DFT results

Q: What does r2SCAN give for the Sc-Ni-Zn compound Sc₃Ni₂Zn (P4/mmm) ((100) plane strained biaxially by +2.4%)?
A: The density of states N(E) averaged over approximately EF ± 0.2 eV is 0.665 states/eV per atom, the elastic strain energy is 9.473 meV per atom and the average in-plane stress (tensile positive) is 3.741 GPa.

Q: What does MS1 give for the Ba-Zn compound BaZn (P4/mmm) (with the lattice vectors of BaMg)?
A: The density of states N(E) averaged over approximately EF ± 0.2 eV is 0.857 states/eV per atom and the mean Fermi velocity ⟨vF⟩ is 5.410 10⁵ m/s.

Task: estimate the mBEEF result for Ba2MgIn3 (Cm).
Answer: density of states N(E) averaged over approximately EF ± 0.2 eV 0.489 states/eV per atom

Task: estimate the r2SCAN result for NbSi (Pnma).
Answer: density of states N(E) averaged over approximately EF ± 0.2 eV 0.514 states/eV per atom

Q: What does HISS give for HfSnS₂Te₂ (P3m1) (uniaxial [11-20] strain of +3%, laterally clamped)?
A: The density of states N(E) averaged over approximately EF ± 0.2 eV is 0.066 states/eV per atom.

Q: What does HSEsol give for the Ta-Nb-Cu-Al compound TaNbCu₃Al₃ (P4mm) ((001) plane strained biaxially by -3%)?
A: The density of states N(E) averaged over approximately EF ± 0.2 eV is 0.315 states/eV per atom, the elastic strain energy is 21.83 meV per atom and the average in-plane stress (tensile positive) is -8.382 GPa.

Task: estimate the HSE06 result for the Sc-Ni-Zn compound Sc₂NiZn₃ (R-3m).
Answer: density of states N(E) averaged over approximately EF ± 0.2 eV 0.457 states/eV per atom

Q: What does PBEsol give for Zn₃Si (zinc silicide) (Pmmm)?
A: The density of states N(E) averaged over approximately EF ± 0.2 eV is 0.305 states/eV per atom, the mean Fermi velocity ⟨vF⟩ is 12.61 10⁵ m/s, the shear modulus (VRH average) is 12.87 GPa, the modulus of elasticity (Hill average) is 36.86 GPa, the isotropically averaged Drude plasma energy is 11.20 eV and the direction-averaged resistivity scaling figure of merit (ρ0λ) is 6.002 10⁻¹⁶ Ω m².

Task: estimate the rMGGAC result for the Hf-Zr-Cu compound Hf₂ZrCu (P4/mmm) (remark: doubtful: the run may have ended in a false, metastable or unconverged electronic or spin state).
Answer: density of states N(E) averaged over approximately EF ± 0.2 eV 0.711 states/eV per atom and mean Fermi velocity ⟨vF⟩ 2.669 10⁵ m/s

Q: What does LDA give for MoP (molybdenum phosphide) (P-6m2) (+3% (11-20) biaxial strain, out-of-plane dimension fixed)?
A: The density of states N(E) averaged over approximately EF ± 0.2 eV is 0.408 states/eV per atom, the mean Fermi velocity ⟨vF⟩ is 6.023 10⁵ m/s, the elastic strain energy is 46.37 meV per atom and the average in-plane stress (tensile positive) is 16.50 GPa.

Q: What does PBEsol give for Pb₂Ge₃ (lead germanide) (R-3m)?
A: The density of states N(E) averaged over approximately EF ± 0.2 eV is 0.302 states/eV per atom.

Q: What does r2SCAN give for the Ta-Ir-Co-Ni compound TaIrCoNi (I-4m2) (with the lattice vectors of TaIrPtNi)?
A: The density of states N(E) averaged over approximately EF ± 0.2 eV is 0.827 states/eV per atom, the mean Fermi velocity ⟨vF⟩ is 2.657 10⁵ m/s, the degree of spin polarisation around EF is -47.76 % and the highest spin moment of any atom is 1.705 Bohr magnetons.